At the PBE level, BaCaTi2O6 (#38) ((001)-plane biaxial strain: -1%) shows a unit-cell parameter a of 7.764 Å, a length of lattice vector b of 5.577 Å, a c lattice constant of 5.749 Å, a density ρ of 4.924 g/cc, a nearest-neighbor distance averaged over all atoms of 2.022 Å and a shortest Ba nearest-neighbour distance of 2.779 Å.